Simulation summary

## Li2ScMnSe4 (P2/m)
r2SCAN+rVV10 results
density of states within about 0.4 eV of the Fermi level: 0.224 states/eV per atom
spin polarisation near the Fermi level: 92.83 %
largest spin moment on one atom: 4.090 μB

## ZnAu₉Mg₂ (P4/mmm, #123), Ga_Au (site 1 of 4), 1 of 18 replaced
HSE06 results
remark: doubtful
density of states within about 0.4 eV of the Fermi level: 0.260 states/eV per atom

## Sc4BiSb2 (I-42d), neutral Sb vacancy, 28-atom cell
LDA results
density of states within about 0.4 eV of the Fermi level: 1.108 states/eV per atom

## VIr3 (Pm-3m), Co substituting for Ir, 1 in 24
HSE12s results
density of states within about 0.4 eV of the Fermi level: 0.348 states/eV per atom

## FeMn2S4 (Cm), neutral S vacancy (site 3 of 3), 28-atom cell
PBEsol results
density of states within about 0.4 eV of the Fermi level: 0.748 states/eV per atom
spin polarisation near the Fermi level: 8.81 %
net spin moment of the cell: 4.168 μB
largest spin moment on one atom: 3.797 μB

## Mo₁₃Ta₂ (P1̄, #2), neutral Ta_Mo (site 1 of 7), simulation box of 30 atoms
r2SCAN results
density of states within about 0.4 eV of the Fermi level: 0.499 states/eV per atom

## V₂TaSi₆ (C222, #21), neutral Va_V, simulation box of 36 atoms
optB88-vdW results
density of states within about 0.4 eV of the Fermi level: 0.383 states/eV per atom

## Ag₃SiTe₄ (Pmn2₁, #31)
HSE06 results
density of states within about 0.4 eV of the Fermi level: 0.416 states/eV per atom